First-principles data

TiTe2(0001) [P-3m1]/Ca2SiO4(100) [Pnma] interface / r2SCAN+rVV10 (remark: this method failed a lab check: work of separation) / ideal work of separation (W_sep) 0.351 J/m²
Fm-3m PtIn2(110) on Fm-3m TaN(100) / r2SCAN+rVV10 / ideal work of separation (W_sep) 1.60 J/m² / closest atomic contact across the interface 2.56 angstrom / Φ(PtIn2) − Φ(TaN) 1.43 eV
AuSn(10-11) [P6_3/mmc]/LiZnP(110) [F-43m] interface / r2SCAN+rVV10 with HSE06 band edges (remark: this method failed a lab check: a barrier's change between two metals on one substrate) / electron barrier height 1.08 eV / hole barrier height 0.771 eV
Sr3V2O8(01-12) [R-3m]/HfO2(001) [P4_2/nmc] interface / r2SCAN+rVV10 / ideal work of separation (W_sep) 1.09 J/m² / closest atomic contact across the interface 2.13 angstrom / interface dipole -2.19 eV